sphalerite-type CdTe, In atom occupying a Cd lattice site
functional: DD-RSH-CAM
remark: this method missed its lab check
most positive stable charge state: 1 e
lowest value of q among the stable charge states: 0.00 e

Aurivillius-phase SrBi2Ta2O9 [Cmc21], Ga on Sr's site
functional: hybrid DFT (HSE06)
remark: this method missed its lab check
most positive stable charge state: 1 e
lowest value of q among the stable charge states: -1 e

bixbyite Dy2O3, Ni atom occupying a Dy lattice site, 8a site, CN = 6 (O), d_avg = 2.28 Å
functional: DD-RSH-CAM
remark: a further charge may be stable; this method missed its lab check
most positive stable charge state: 1 e
lowest value of q among the stable charge states: -1 e

InAl3P4 [P-43m], Sn atom occupying an Al lattice site, atomically ordered alloy
functional: r2SCAN with HSE06 band edges
remark: a further charge may be stable; this method missed its lab check
most positive stable charge state: 1 e
lowest value of q among the stable charge states: 0.00 e

MgZn7Se8 [F-43m], interstitial Mn, atomically ordered alloy
functional: r2SCAN with HSE06 band edges
remark: a lower state may be missing; a further charge may be stable
most positive stable charge state: 2 e
lowest value of q among the stable charge states: 0.00 e

galena (PbS), Rh atom occupying a Pb lattice site
functional: r2SCAN+rVV10 with HSE06 band edges
remark: this method missed its lab check
most positive stable charge state: 1 e

ferroelectric LiNbO3 [R3c], Cd atom occupying a Nb lattice site
functional: hybrid DFT (HSE06)
remark: a further charge may be stable
most positive stable charge state: 3 e

GaAlSb2 [P-4m2], Re atom occupying an Al lattice site, atomically ordered alloy
functional: DD-RSH-CAM
most positive stable charge state: 1 e

zircon-type ZrSiO4, Ru atom occupying a Si lattice site
functional: r2SCAN with HSE06 band edges
remark: a further charge may be stable; the carriers may be the host's own; a charge may not be stable
most positive stable charge state: 3 e
lowest value of q among the stable charge states: -4 e

zinc-blende GaP [F-43m], Re on Ga's site
functional: hybrid DFT (HSE06)
most positive stable charge state: 1 e
lowest value of q among the stable charge states: -1 e

Ge4SeS3 [P-1], Si atom occupying a Ge lattice site, ordered-alloy cell, site 2i, S coordination number 3, mean interatomic distance to these S atoms 2.44 Å
functional: hybrid DFT (HSE06)
remark: a charge may not be stable
most positive stable charge state: 2 e

MgZnSe2 [P-4m2], Co atom occupying a Zn lattice site, atomically ordered alloy
functional: r2SCAN+rVV10 with HSE06 band edges
remark: this method missed its lab check
most positive stable charge state: 1 e
lowest value of q among the stable charge states: -1 e

BiSbTe3 [P2/m], Sr atom occupying a Bi lattice site, atomically ordered alloy
functional: r2SCAN+rVV10 with HSE06 band edges
remark: this method missed its lab check
most positive stable charge state: 0.00 e
lowest value of q among the stable charge states: -1 e

GaAl3P4 [P-43m], H on P's site, an ordered alloy
functional: DD-RSH-CAM
most positive stable charge state: 2 e

Ga3AlP4 [P-43m], Cd on Ga's site, an ordered alloy
functional: hybrid DFT (HSE06)
remark: not checked against measurements
most positive stable charge state: 0.00 e
lowest value of q among the stable charge states: -1 e

stibnite Sb2S3 [Pnma], Cr atom occupying a Sb lattice site, at the 4c position, 5 × S at ⟨d⟩ = 2.70 Å
functional: DD-RSH-CAM
remark: this method missed its lab check
most positive stable charge state: 0.00 e

cristobalite-like GeSe2 [I-42d], interstitial Pt
functional: DD-RSH-CAM
remark: a lower state may be missing; a further charge may be stable; this method missed its lab check
most positive stable charge state: 2 e

4H-SiC, vanadium atom occupying a C lattice site, 2a site, CN = 4 (Si), d_avg = 1.89 Å
functional: hybrid DFT (HSE06)
remark: this method missed its lab check
most positive stable charge state: 3 e

MgAl2O4 spinel, Gd atom occupying an Al lattice site
functional: DD-RSH-CAM
remark: a further charge may be stable
most positive stable charge state: 1 e

2H-MoTe2 [P63/mmc], Br on Te's site
functional: r2SCAN+rVV10 with HSE06 band edges
remark: this method missed its lab check
most positive stable charge state: 1 e
lowest value of q among the stable charge states: 0.00 e

an adatom of F on free-standing monolayer WSe2 (2H) under 4% biaxial tension
functional: hybrid DFT (HSE06)
maximum stable charge state: 1 e
smallest stable q (signed): -1 e

3R-MoS2 [R3m], vanadium (V, which isn't a vacancy) on Mo's site
functional: r2SCAN+rVV10 with HSE06 band edges
remark: this method missed its lab check
most positive stable charge state: 0.00 e
lowest value of q among the stable charge states: -1 e

rhombohedral BaTiO3, W atom occupying a Ba lattice site
functional: r2SCAN with HSE06 band edges
remark: a further charge may be stable
most positive stable charge state: 4 e
lowest value of q among the stable charge states: 1 e

cubic La2O3 [Ia-3], interstitial Ar
functional: hybrid DFT (HSE06)
remark: the carriers may be the host's own; a lower state may be missing; a charge may not be stable; the guest may have taken a host atom's site; a further charge may be stable; this method missed its lab check
most positive stable charge state: 2 e

cubic BAs [F-43m], interstitial Ar
functional: r2SCAN with HSE06 band edges
remark: the carriers may be the host's own; a lower state may be missing
most positive stable charge state: 1 e
lowest value of q among the stable charge states: 0.00 e

Al8SbAs7 [F-43m], Ge atom occupying an Al lattice site, site 16e of an ordered alloy, neighbours 3×As and 1×Sb, ⟨d⟩ = 2.49 Å
functional: DD-RSH-CAM
remark: a further charge may be stable; this method missed its lab check
most positive stable charge state: 1 e
lowest value of q among the stable charge states: 0.00 e

luzonite Ga3AlAs4, Fe atom occupying a Ga lattice site, atomically ordered alloy
functional: DD-RSH-CAM
remark: this method missed its lab check
most positive stable charge state: 0.00 e
lowest value of q among the stable charge states: -1 e

zinc-blende GeSi, Ca atom occupying a Ge lattice site
functional: DD-RSH-CAM
most positive stable charge state: 1 e

HfZrO4 [Cmmm], interstitial Pd
functional: r2SCAN with HSE06 band edges
remark: a further charge may be stable; a lower state may be missing
most positive stable charge state: 4 e
lowest value of q among the stable charge states: -2 e

wurtzite CdS [P6_3mc], Br atom occupying a S lattice site
functional: DD-RSH-CAM
remark: this method missed its lab check
most positive stable charge state: 1 e
lowest value of q among the stable charge states: 0.00 e

monoclinic As2Se3 [P21/c], Re on As's site, on the 4e site with 3 Se neighbours at a mean 2.43 Å
functional: hybrid DFT (HSE06)
remark: a lower state may be missing; a charge may not be stable
most positive stable charge state: 2 e

InAl3As4 [P-43m], P atom occupying an In lattice site, atomically ordered alloy
functional: hybrid DFT (HSE06)
most positive stable charge state: 2 e
lowest value of q among the stable charge states: -1 e